{"formula": "SrNiCuSi", "sg": "P-6m2, no. 187", "xc": "HSEsol", "density of states N(E) averaged over approximately EF ± 0.4 eV [states/eV per atom]": 0.390}
{"formula": "Mg3In", "sg": "P63/mmc", "case": "Pb substituting for In, 1 in 12", "xc": "HSE12s", "density of states N(E) averaged over approximately EF ± 0.4 eV [states/eV per atom]": 0.395}
{"formula": "CsCl-type PdIn", "xc": "PBEsol", "density of states N(E) averaged over approximately EF ± 0.4 eV [states/eV per atom]": 0.343}
{"formula": "BiTeSe4", "sg": "P-1, no. 2", "case": "Ge dopant on a Bi site, on 1 of 6 sublattice sites", "xc": "r2SCAN+D3(BJ)", "density of states N(E) averaged over approximately EF ± 0.4 eV [states/eV per atom]": 0.411}
{"formula": "Sc3HfAl8", "sg": "Cm", "case": "neutral Al vacancy (site 2 of 4), 36-atom cell", "xc": "GAM", "density of states N(E) averaged over approximately EF ± 0.4 eV [states/eV per atom]": 0.576}
{"formula": "Ca2Mg3Ga", "sg": "R-3m", "case": "In substituting for Ga, 1 in 4", "xc": "OFR2", "density of states N(E) averaged over approximately EF ± 0.4 eV [states/eV per atom]": 0.600}
{"formula": "ScZrSi", "sg": "P4/nmm, no. 129", "case": "neutral antisite Sc on the Zr sublattice, 24 atoms/cell", "xc": "vdW-DF2", "density of states N(E) averaged over approximately EF ± 0.4 eV [states/eV per atom]": 0.807}
{"formula": "NiPSe3", "sg": "C2/m, no. 12", "case": "Ge dopant on a P site, on 1 of 6 sublattice sites", "xc": "rVV10", "remark": "not the ground state; doubtful: the moment doesn't fit the electron count, so bands are partly filled on this k-mesh", "density of states N(E) averaged over approximately EF ± 0.4 eV [states/eV per atom]": 0.516, "near-EF spin polarization [%]": 10.12, "cell spin magnetic moment [Bohr magnetons]": 8.209, "largest on-site spin moment [Bohr magnetons]": 0.879}